Calculated properties

| Compound | Symmetry | System | Theory | Volume per atom [Å³/atom] |
|---|---|---|---|---|
| MgZnO2 | I41/amd | 7.5 GPa | vdW-DF3-opt1 | 9.2 |
| Cu2InGaO4 | C2/m | - | PBEsol+U | 12.4 |
| TiNb2Si2 | P4/mbm | - | SOGGA11 | 15.9 |
| Zn2Si | Fm-3m | - | HISS | 16.9 |